First-principles data

Ce2TeS2 (P-3m1, #164); r2SCAN+rVV10; electron DOS effective mass: 6.2 m₀; effective density of states at the conduction band edge at 300 K: 3.9e+20 cm⁻³; energy offset of the next same-spin conduction band: 0.11 eV; effective mass of holes: 4.9 m₀; density of states effective mass of holes: 3.2 m₀; effective DOS N_v (T = 300 K): 1.4e+20 cm⁻³
Na2Ca3B5O18S2H2Cl (C2/c, #15); r2SCAN; electron DOS effective mass: 0.56 m₀; effective density of states at the conduction band edge at 300 K: 1.1e+19 cm⁻³; energy difference between the first and second conduction bands: 0.22 eV; effective mass of holes: 34 m₀; density of states effective mass of holes: 17 m₀; effective DOS N_v (T = 300 K): 1.7e+21 cm⁻³
Cu2HgSiTe3Se (Cm); r2SCAN+rVV10; electron DOS effective mass: 0.16 m₀; effective density of states at the conduction band edge at 300 K: 1.5e+18 cm⁻³; energy difference between the first and second conduction bands: 1.54 eV; effective mass of holes: 0.33 m₀; density of states effective mass of holes: 0.56 m₀; effective DOS N_v (T = 300 K): 1e+19 cm⁻³
VRb2Cl6 (Immm, #71); r2SCAN+U+rVV10; electron DOS effective mass: 1.8 m₀; effective density of states at the conduction band edge at 300 K: 5.9e+19 cm⁻³; energy offset of the next same-spin conduction band: 0.04 eV; separation between the spin-up and spin-down conduction band minima: 0.82 eV; effective mass of holes: 3.7 m₀; density of states effective mass of holes: 2.3 m₀
NpSc2Cs2S6 (C2/m, #12); r2SCAN+rVV10; electron DOS effective mass: 5.3 m₀; effective density of states at the conduction band edge at 300 K: 3e+20 cm⁻³; energy offset of the next same-spin conduction band: 0.01 eV; effective mass of holes: 7.4 m₀; density of states effective mass of holes: 7.5 m₀; effective DOS N_v (T = 300 K): 5.2e+20 cm⁻³
NaFr2AsO4 (P2_1/m, #11); r2SCAN; electron DOS effective mass: 0.34 m₀; effective density of states at the conduction band edge at 300 K: 4.9e+18 cm⁻³; energy difference between the first and second conduction bands: 1.73 eV; effective mass of holes: 8.0 m₀; density of states effective mass of holes: 16 m₀; effective DOS N_v (T = 300 K): 1.6e+21 cm⁻³
Na2SiO3 (sodium metasilicate) (Cmc2_1, #36); r2SCAN; electron DOS effective mass: 0.48 m₀; effective density of states at the conduction band edge at 300 K: 8.3e+18 cm⁻³; energy difference between the first and second conduction bands: 3.98 eV; effective mass of holes: 4.4 m₀; density of states effective mass of holes: 8.3 m₀; effective DOS N_v (T = 300 K): 6e+20 cm⁻³
SnBeK2F6 (P1, #1); r2SCAN; electron DOS effective mass: 2.5 m₀; effective density of states at the conduction band edge at 300 K: 9.6e+19 cm⁻³; energy difference between the first and second conduction bands: 0.78 eV; effective mass of holes: 4.1 m₀; density of states effective mass of holes: 5.4 m₀; effective DOS N_v (T = 300 K): 3.2e+20 cm⁻³
ordered Cs0.5Rb0.5TlCl4 (I-4, #82); r2SCAN+rVV10; electron DOS effective mass: 0.84 m₀; effective density of states at the conduction band edge at 300 K: 1.9e+19 cm⁻³; energy difference between the first and second conduction bands: 0.54 eV; effective mass of holes: 13 m₀; density of states effective mass of holes: 18 m₀; effective DOS N_v (T = 300 K): 1.9e+21 cm⁻³
K4SrC3N6 (Im-3m, #229); r2SCAN; electron DOS effective mass: 0.57 m₀; effective density of states at the conduction band edge at 300 K: 1.1e+19 cm⁻³; energy difference between the first and second conduction bands: 1.43 eV; effective mass of holes: 1.9 m₀; density of states effective mass of holes: 3.6 m₀; effective DOS N_v (T = 300 K): 1.7e+20 cm⁻³
Cr4GaCuS8 (F-43m, #216); r2SCAN; electron DOS effective mass: 0.46 m₀; effective density of states at the conduction band edge at 300 K: 8e+18 cm⁻³; energy offset of the next same-spin conduction band: 0.59 eV; effective mass of holes: 2.6 m₀; density of states effective mass of holes: 5.2 m₀; effective DOS N_v (T = 300 K): 3e+20 cm⁻³
ordered Cs0.5Li0.5CuCl2 (I222, #23); r2SCAN+rVV10; electron DOS effective mass: 0.63 m₀; effective density of states at the conduction band edge at 300 K: 1.3e+19 cm⁻³; energy difference between the first and second conduction bands: 0.92 eV; effective mass of holes: 1.9 m₀; density of states effective mass of holes: 1.8 m₀; effective DOS N_v (T = 300 K): 5.9e+19 cm⁻³
α-ethanedioic acid; r2SCAN+rVV10; electron DOS effective mass: 2.0 m₀; effective density of states at the conduction band edge at 300 K: 7.3e+19 cm⁻³; energy difference between the first and second conduction bands: 0.14 eV; effective mass of holes: 4.1 m₀; density of states effective mass of holes: 3.9 m₀; effective DOS N_v (T = 300 K): 1.9e+20 cm⁻³
CaAl4O7 (CA2) (C2/c, #15); r2SCAN; electron DOS effective mass: 0.44 m₀; effective density of states at the conduction band edge at 300 K: 7.2e+18 cm⁻³; energy difference between the first and second conduction bands: 2.32 eV; effective mass of holes: 2.1 m₀; density of states effective mass of holes: 4.8 m₀; effective DOS N_v (T = 300 K): 2.6e+20 cm⁻³
C24H24Cl2CuN8O10 (P-1); r2SCAN+rVV10; electron DOS effective mass: 15 m₀; effective density of states at the conduction band edge at 300 K: 1.4e+21 cm⁻³; energy offset of the next same-spin conduction band: 0.69 eV; separation between the spin-up and spin-down conduction band minima: 0.65 eV; density of states effective mass of holes: 15 m₀; effective DOS N_v (T = 300 K): 1.4e+21 cm⁻³
PdMgCsF6 (Imma, #74); r2SCAN; electron DOS effective mass: 8.2 m₀; effective density of states at the conduction band edge at 300 K: 5.9e+20 cm⁻³; energy offset of the next same-spin conduction band: 0.01 eV; effective mass of holes: 3.0 m₀; density of states effective mass of holes: 5.9 m₀; effective DOS N_v (T = 300 K): 3.6e+20 cm⁻³